Q: What does r2SCAN give for Na6Si2O7 (hexasodium disilicate) [P1]?
A: The density ρ is 2.66 g/cm3 and the E_hull (compound itself excluded from the hull) is 36 meV/atom.

Q: What does r2SCAN give for TlBaAlF6 [P4/nmm]?
A: The density ρ is 5.65 g/cm3 and the cohesive energy (E_coh) is 5.03 eV/atom.